GGA-PBEsol gives CuGaZn2 in P6_3/mmc (with the lattice vectors of RhZn2Ga) a calculated E_gap of 0.0 eV.
LDA predicts that MgO8Sb4 in P-1 has a calculated E_gap of 1.7 eV.
HISS+SOC gives CaTaO3 in P4/mbm a calculated E_gap of 0.0 eV.
DD-RSH-CAM predicts that BaBr6Ca2 in P-31m ([0001] axis strained uniaxially by +1.2%) has a calculated E_gap of 7.6 eV.
DD-PBE0 predicts that Br6GePbRb2 in R-3 (external pressure of 3 GPa) has a calculated E_gap of 2.1 eV.
evGW0@PBEsol gives BaSrBiTaO6 in Cm a calculated E_gap of 3.5 eV.
HSE gives In3Ga2P3As2 in Imm2 (+1% biaxial strain in the (001) plane) a calculated E_gap of 1.1 eV.
r²SCAN+D3(BJ) predicts that indium monosulfide in R3m (with the lattice vectors of InSe) has a calculated E_gap of 0.9 eV. Experimentally, unstrained InS (orthorhombic, Pnnm) has a band gap of 2.07 eV (4.2 K).
r²SCAN0 gives Al4As4CdS in R3m (+1.5% biaxial strain parallel to (0001)) a calculated E_gap of 3.3 eV.
HSE predicts that LaLu2Zn in P4mm has a calculated E_gap of 0.0 eV.
RS-DDH gives Mg5ZnO6 in P4/mmm (+1% biaxial strain in the (001) plane) a calculated E_gap of 5.7 eV.
HSE predicts that CMgScZr2 in P4/mmm has a calculated E_gap of 0.0 eV.
RS-DDH predicts that stannite silver zinc tin sulfide (-1% biaxial strain parallel to (110)) has a calculated E_gap of 1.4 eV.
HSE predicts that AgGaW in P4/nmm has a calculated E_gap of 0.0 eV.
DD-RSH-CAM gives As2Ba2Sr in P-3m1 a calculated E_gap of 1.1 eV.
DD-r²SCANH+SOC gives Ag2BeGeS4 in I-42m (with the lattice vectors of BeAg2SnS4) a calculated E_gap of 2.0 eV.